First-principles data

1. product complex of the gas-phase ligand exchange Cu(hfac)(cod) + AlH3 → CuH(cod) + AlH2(hfac), singlet; cod: 1,5-cyclooctadiene, hfac: hexafluoroacetylacetonate: PBE0-D3(BJ)//ωB97X-D3(BJ) (remark: not checked against measurements) enthalpy relative to the separated reactants at 298 K -194.5 kJ mol⁻¹
2. amorphous Ga-Zn-O with Ga:Zn = 2:1, O atom (bonded to 2 Ga and 1 Zn; 4.00 Å from the defect) at an O vacancy with one H 2.8 Å away (charge -1; as H on metal; the missing O was bonded to 2 Ga and 1 Zn; the metals nearest to the vacant site are Ga at 1.5 Å, Ga at 1.5 Å, Zn at 2.6 Å, Ga at 3.5 Å and Zn at 3.5 Å): HSE06 on r2SCAN geometries (remark: such values missed their lab check; a learned potential made the glass; metals trap two of the electrons) ¹⁷O NMR quadrupolar coupling parameter C_Q 6.16 MHz
3. otherwise clean AlAs(110) surface, reaction H* + H* → H2(g) (recombinative desorption) at two bonded surface atoms (Al-H and As-H), 1.36 nm² surface cell: transition-state theory on HSE06-D3(BJ)//r2SCAN+rVV10 (remark: r2SCAN+rVV10 missed its lab check on barriers; a higher saddle may lie on the way) base-10 logarithm of the rate constant in s⁻¹ for crossing the activation barrier at 400 °C 4.1, base-10 logarithm of the rate constant in s⁻¹ for crossing the activation barrier at 550 °C 5.7, base-10 logarithm of the rate constant in s⁻¹ for crossing the activation barrier at 700 °C 6.9
4. wurtzite AlN (space group P63mc), Zr on Al's site next to interstitial N, charge -2, Cs symmetry, local vibrational mode: the 3rd highest of 3, mostly of atoms other than the defect's N: DFT-r2SCAN harmonic frequency ω 1025 1/cm, harmonic wavenumber for a supercell of 72 lattice sites with single-k-point sampling 1019 1/cm, harmonic frequency ω with nitrogen-15 substituted for the defect's nitrogen-14 atom 1023 1/cm, ω_harm (¹⁴N → ¹⁵N at an N 2.31 Å from the defect N) 1000 1/cm
5. diamond-cubic Ge, lithium interstitial adjacent to a gallium substitutional, at the measured lattice, charge 0, C3v symmetry, local vibrational mode: the highest of 2, mainly a stretch of Ga-Li: DFT-r2SCAN proportion of the vibrational mode's kinetic energy localised on the lithium of the defect 0.80, squared amplitude of the normalized mass-weighted eigenvector on a Ga atom 2.49 Å from the defect Li 0.12, vibration angle of the defect's Li atom from a ⟨111⟩ direction 2 degrees
6. second intermediate in the aqueous cleavage of the Sn-O bond of Sn(OH)3-OSi(OH)3 (a cluster model of a silicate of Sn) by HF2⁻, 3 further explicit waters, etchant at 1 mol/L, a path on which the metal first binds the new group; at this point: with the bond whole and a new group other than water on the metal: ωB97M-V/SMD//B3LYP-D4 Wiberg bond index of the Sn–O bond to the leaving group 0.28, net atomic charge of the leaving O from IAO population analysis -0.88 e
7. a-In–Ga–Zn–O with cation ratio In:Ga:Zn = 2:1:3, O atom (bonded to 4 Zn; 3.44 Å from the defect) at interstitial H (charge +1; as a hydroxyl; nearest metals Zn at 2.4 Å, In at 2.7 Å, In at 2.7 Å, Zn at 2.9 Å and Zn at 3.0 Å): LAK on r2SCAN geometries (remark: such values missed their lab check; a learned potential made the glass) ¹⁷O NMR quadrupolar coupling parameter C_Q -2.28 MHz
8. a-Hf2Si2O5N2, reaction Hf-O + H2 → Hf-H + H-O of one molecule with one Hf-O bond, at one 1.96 Å bond picked for a low transition state, with the attacked Hf bonded to 4 O and 2 N, and the leaving O to 1 Si and 1 Hf at an angle of 131° to the bond: PBE0-D3(BJ) on r2SCAN+rVV10 geometries (remark: a learned potential made the glass) theoretical Eg(Γ) before the molecule arrives 4.96 eV, theoretical supercell band gap at Γ with the unreacted molecule nearby 5.04 eV
9. InGaZnO4 (space group #10), tungsten substituting for indium adjacent to tin substituting for indium, with cation order, pair on In (6×O, ⟨d⟩ = 2.19 Å) and In (6×O, ⟨d⟩ = 2.19 Å), m = 1 μB (q = +3), 2 μB (q = +2), metastable structure for q = +2: r2SCAN + one-dimensional multiphonon theory with HSE06 coupling (remark: the pair isn't bound at some charges; the repulsion is overstated; such values missed their lab check badly, and real capture can be far faster) direct NMP hole capture cross section, 300 K, charge state +2 1.1e-24 cm²
10. a-In–Ga–Zn–O with cation ratio In:Ga:Zn = 1:1:4, O atom (neighbours Ga at 1.87 Å (which has 4 O), Zn at 1.94 Å (4 O), In at 2.13 Å (5 O); 2.86 Å from the defect) at an O vacancy (charge +2; the missing O was bonded to 1 In and 2 Zn; nearest metals Zn at 1.9 Å, Zn at 2.2 Å, Zn at 2.6 Å, In at 3.0 Å and In at 3.4 Å): r2SCAN with half a core hole (remark: such values missed their lab check; a learned potential made the glass) defect-induced shift of the same atom's O K-edge onset -0.46 eV, shift of the intensity-weighted mean energy of the O K-edge absorption vs. the same atom with the defect absent -0.02 eV
11. alpha-Al2O3, carbon substituting for aluminum, M_tot = 0 μ_B at q = -1, M_tot = 1 μ_B at q = -2, metastable state at q = -1: DD-r2SCAN (remark: it has rearranged away from the named sites; one charge is never the lowest (negative U); one vibration describes it poorly; such values missed their lab check) Huang–Rhys factor in charge state -1, starting from the geometry of charge state -2 32, accepting-mode phonon energy ħΩ for charge state -1, along the -1/-2 configuration coordinate 89 meV, Huang–Rhys factor in charge state -2, starting from the geometry of charge state -1 24, accepting-mode phonon energy ħΩ for charge state -2, along the -1/-2 configuration coordinate 87 meV, full width at half maximum of the emission band at 0 K for hole capture at charge -2 0.62 eV
12. β-Si3N4(0001) (NH2: 6.0 nm⁻², NH: 6.0 nm⁻²), band of the symmetric C-H stretch of CH2 bonded to C and N (mixed with the C-H stretch of CH3 bonded to N; one mode per cell) at the reacting site after the step N-Hf(NH2)(NEtMe)2* + NH3 → N-Hf(NH2)2(NEtMe)* + HNEtMe (earlier: Hf(NEtMe)4 binds at N-H and loses NEtMe as HNEtMe, then NH3 replaces the grafted group's NEtMe with NH2, releasing HNEtMe), 1.5 nm² supercell: r2SCAN+rVV10 (remark: such values missed their lab check in r2SCAN+rVV10; the product may have lower forms) harmonic frequency ω 2895 1/cm, anharmonicity-corrected wavenumber (Morse model) 2756 1/cm